First-principles data

PBEsol run on lanthanum gold aluminum silicide (La3AuAl3Si2) [#157] finished: N(E) within ~0.4 eV of E_F = 0.473 states/eV per atom
LDA run on strontium iridium zinc oxide (SrIrZnO5) [#15], neutral Ir on the Zn site (IrZn), 32-atom cell finished: N(E) within ~0.4 eV of E_F = 0.631 states/eV per atom, spin polarisation near the Fermi level = -2.69 %, total magnetic moment per cell = 0.858 μ_B, largest atomic spin magnetic moment = 0.451 μ_B
r2SCAN run on Ba4Pd5Rh3Cd4 intermetallic [#8] finished: N(E) within ~0.4 eV of E_F = 0.546 states/eV per atom, mixing enthalpy with respect to Pmmn BaPd2Cd and Pmmn BaRh2Cd = 28.76 meV/atom
r2SCAN run on La3Pd5Si [C2/m], Ni substituting for Pd (12-fold site), 1 in 20 finished: N(E) within ~0.4 eV of E_F = 0.495 states/eV per atom
PBEsol run on Sr3Pd2Al9 [Immm] finished: N(E) within ~0.4 eV of E_F = 0.409 states/eV per atom, Voigt–Reuss–Hill shear modulus = 45.84 GPa, Young's modulus (Voigt–Reuss–Hill average) = 108.4 GPa, ν_H = 0.182
HSE06 run on yttrium copper oxide (YCu6O8) [#225], neutral vacant Y site (VY), 60-atom cell (remark: doubtful: a missing or small moment may come from starting with too little spin, or none) finished: N(E) within ~0.4 eV of E_F = 0.353 states/eV per atom
HSE06 run on LaFeSn3 [I4mm] finished: N(E) within ~0.4 eV of E_F = 0.378 states/eV per atom
HSE06 run on barium indium oxide (Ba4In2O) [#11] finished: N(E) within ~0.4 eV of E_F = 0.616 states/eV per atom
r2SCAN+SOC run on ordered Sn0.5Ge0.5Se2, Sb atom occupying a Sn lattice site (SbSn) in a sheet, 25% Sb finished: N(E) within ~0.4 eV of E_F = 0.184 states/eV per atom
HSE06 run on NbMo3S2Se6 [#156] finished: N(E) within ~0.4 eV of E_F = 0.170 states/eV per atom
vdW-DF2 run on Pt2Al3 [P-3m1], Ta substituting for Pt, 1 in 18 finished: N(E) within ~0.4 eV of E_F = 0.284 states/eV per atom
PBEsol run on palladium nickel germanide (PdNiGe) [#129], neutral Pd on the Ni site (PdNi), 24-atom cell finished: N(E) within ~0.4 eV of E_F = 0.217 states/eV per atom
WC run on Zr7TaAu2C4As2 [#156], middle pair finished: N(E) within ~0.4 eV of E_F = 0.514 states/eV per atom
HSE06 run on Ti3Co2Cu3 intermetallic [#189] finished: N(E) within ~0.4 eV of E_F = 0.373 states/eV per atom
PBEsol run on Rh3CoAl4 [P4/mmm], Zn substituting for Al (8-fold site), 1 in 16 finished: N(E) within ~0.4 eV of E_F = 0.286 states/eV per atom, spin polarisation near the Fermi level = 6.58 %
r2SCAN+rVV10 run on scandium palladium telluride (ScPd5Te) [#123], neutral interstitial C atom (C(i)), 28-atom cell finished: N(E) within ~0.4 eV of E_F = 0.429 states/eV per atom
vdW-DF2 run on Ti2TaNi2Al5 intermetallic [#127] finished: N(E) within ~0.4 eV of E_F = 0.634 states/eV per atom
PBEsol run on MgLa2Pt3Zn4 intermetallic [#21], Ag atom occupying a Zn lattice site (AgZn) (site 1 of 3), 1 in 12 finished: N(E) within ~0.4 eV of E_F = 0.503 states/eV per atom
SOGGA11 run on Y2PtZn5 intermetallic [#11], neutral Pt on the Zn site (PtZn) (9-fold site), 32-atom cell finished: N(E) within ~0.4 eV of E_F = 0.501 states/eV per atom
MS0 run on Y4TeSe2 [R-3m], neutral Se interstitial, 28-atom cell finished: N(E) within ~0.4 eV of E_F = 0.456 states/eV per atom
HSE06 run on Pd3ZnIn2 intermetallic [#123], Cu atom occupying a Pd lattice site (CuPd) (next to 4 In, 6 Pd and 4 Zn), 1 in 12 finished: N(E) within ~0.4 eV of E_F = 0.280 states/eV per atom
r2SCAN run on Mn12Cu11AuGa12 [P-62m] finished: N(E) within ~0.4 eV of E_F = 0.442 states/eV per atom, spin polarisation near the Fermi level = -54.38 %, largest atomic spin magnetic moment = 3.909 μ_B
optB88-vdW run on Y2PTe [#166] finished: N(E) within ~0.4 eV of E_F = 0.361 states/eV per atom
LDA run on V8Al4CN3 [P-3m1], Fe substituting for Al (site 2 of 2), 25% Fe finished: N(E) within ~0.4 eV of E_F = 0.717 states/eV per atom, spin polarisation near the Fermi level = -1.51 %, total magnetic moment per cell = 0.900 μ_B, largest atomic spin magnetic moment = 1.325 μ_B